Simulation summary

monoclinic C18H8N2 (space group P2_1/c) | r2SCAN+rVV10 | electron effective mass 5.20 m_e
triclinic Fe2Ra2RbF9 (space group P1) | r2SCAN+U | electron effective mass 12.00 m_e
monoclinic TiLiRbS3 (space group C2/c) | r2SCAN | electron effective mass 1.10 m_e
Ca4Mg4Ru3H22 (space group P-43m) | r2SCAN | electron effective mass 0.67 m_e
C10H16BrCuN4Se2 (space group C2/c) | r2SCAN+rVV10 | electron effective mass 4.50 m_e
triclinic C15H10Cl3NO2 (space group P-1) | r2SCAN+rVV10 | electron effective mass 16.00 m_e
cubic IrTiLiSi (space group F-43m) | r2SCAN | electron effective mass 0.73 m_e
C32H30Si2 (space group P-1) | r2SCAN+rVV10 | electron effective mass 1.90 m_e